When POBr3 (Pnma, no. 62) is calculated with HSE06+D3, the calculated direct band gap is 4.58 eV, the mass per unit volume is 3.48 g/cc and the ΔE vs. competing phases is 0 meV atom⁻¹. In the lab, POBr3 (phase not stated) shows a density of 3.428 g/cm³ (90 K).

We ran HSE06 on Si2Se (Cmcm, no. 63) and found that its calculated direct band gap is 0.50 eV and its calculated band gap with SOC is 0.49 eV.

When ordered Ge0.125Si0.875 (P1, no. 1) is calculated with HSE06, the calculated direct band gap is 1.43 eV.

We ran HSE06 on MnMg4Te4Se (I-4, no. 82) and found that its calculated direct band gap is 3.14 eV, its mass per unit volume is 3.86 g/cc and its ΔE vs. competing phases is 9 meV atom⁻¹.

We ran HSE06 on ilmenite-type NbLiO3 (R-3, no. 148) and found that its calculated direct band gap is 5.50 eV. As measured, NbLiO3 (R3c) has a smallest direct gap of 4.0 eV (single crystal, 298 K, direct transition).

When (NH4)4(CO3)(HCO3)2·H2O (Fmm2, no. 42) is calculated with HSE06, the calculated direct band gap is 6.71 eV.

When Mg3K2H8 (Cmmm, no. 65) is calculated with r2SCANh, the calculated direct band gap is 4.98 eV, the mass per unit volume is 1.66 g/cc and the ΔE vs. competing phases is 25 meV atom⁻¹.

We ran HSE06 on MgHgCd2S4 (I-42m) and found that its calculated direct band gap is 2.21 eV.

When Al2SrSiO3N2 (P212121, no. 19) is calculated with HSE06, the calculated direct band gap is 5.29 eV and the calculated band gap with SOC is 5.29 eV.

We ran HSE06 on Mg3Ba2H10 (C2/m, no. 12) and found that its calculated direct band gap is 4.47 eV.

When itsiite (CaBa2Si4B2O14) is calculated with HSE06, the calculated direct band gap is 6.72 eV.

When Ir2SrP2 (P3221, no. 154) is calculated with HSE06, the calculated direct band gap is 0.62 eV.

We ran HSE06 on stannite ZnCu2SiTe4 and found that its calculated direct band gap is 1.11 eV. Measurements on ZnCu2SiTe4 (I-42m) find a band gap of 1.47 eV (stannite, 300 K, direct).

When SrBa2O3 (P-3m1, no. 164) is calculated with HSE06, the calculated direct band gap is 3.69 eV.

When V2LuO6 (C2/m, no. 12) is calculated with HSE06, the calculated direct band gap is 2.52 eV, the mass per unit volume is 5.79 g/cc and the ΔE vs. competing phases is 86 meV atom⁻¹.

We ran HSE06 on Bi3SbS6 (P21/m, no. 11) and found that its calculated direct band gap is 2.12 eV, its mass per unit volume is 6.01 g/cc and its ΔE vs. competing phases is 3 meV atom⁻¹.